Simulation summary

Ag2ClBr (Fmm2), (010) surface, 5.9 Å film
functional: LAK
electron affinity χ: 3.8 eV

orthorhombic Ag2BaSiSe2Te2 (110) surface (Fmm2, No. 42), 14.5 Å film
functional: DFT-PBEsol
electron affinity χ: 4.1 eV

vanadium diselenide, ultrathin sheet
functional: r2SCAN+rVV10
electron affinity χ: 5.3 eV

tetragonal ZnBeS2 (110) surface (I-42d, No. 122), 3.6 Å film
functional: DFT (LDA)
electron affinity χ: 2.9 eV

trigonal CrTl2NaCl6 (10-10) surface (P-3m1, No. 164), 11.9 Å film
functional: DFT-PBEsol
electron affinity χ: 4.1 eV

orthorhombic In5PAs2Sb2 (100) surface (Imm2, No. 44), 4.4 Å film
functional: HISS+SOC
electron affinity χ: 3.4 eV

NiO2, F substituting for O in a sheet, 1 in 24
functional: DFT-HSE06
remark: doubtful
electron affinity χ: 7.1 eV

rhombohedral Sr2AsI (11-20) surface (R-3m, No. 166), 18.2 Å film
functional: PBEsol+D3
electron affinity χ: 1.9 eV

HgBr2 (P-3m1), sheet, 1 layer
functional: DFT (LDA)
electron affinity χ: 5.1 eV

orthorhombic titanium dichloride (Fmm2, No. 42), ultrathin sheet, 2 layers
functional: HSE06+D3
electron affinity χ: 3.1 eV

trigonal Ca2H3Br (11-20) surface (P-3m1, No. 164), 11.6 Å film
functional: HISS
electron affinity χ: 0.9 eV

brookite titanium dioxide (010) surface, 4.6 Å film
functional: DFT-HSE06
electron affinity χ: 4.2 eV
measured: TiO2 (phase not stated): electron affinity 4.1 eV (from conduction band minimum versus vacuum)

rhombohedral Zn4HgSeTe4 (11-20) surface (R3m, No. 160), 8.6 Å film
functional: DFT-HSE06
electron affinity χ: 3.5 eV

K2RuCl4Br2 (I4/mmm), (101) surface, 11.4 Å film
functional: DFT-HSE06
electron affinity χ: 5.2 eV

monoclinic Al4InP2As3 (010) surface (Cm, No. 8), 8.0 Å film
functional: DFT (LDA)
electron affinity χ: 4.3 eV

tetragonal MgFr2F4 (100) surface (I4/mmm, No. 139), 10.5 Å film
functional: DFT-r2SCAN
electron affinity χ: 1.0 eV